Simulation summary

Task: estimate the ωB97X-D3(BJ) result for gas-phase protolytic ligand exchange between RuCl4 and (CH3)2NNH2 forming Ru(CH3N(CH3)NH)Cl3 and HCl (remark: a ground state's spin is unsure).
Answer: length of the newly formed Ru–N bond in the first product 1.90 Å, BO_Mayer(Ru–N) of the new bond in product 1 1.46 and Ru Hirshfeld charge (first product) 0.49 e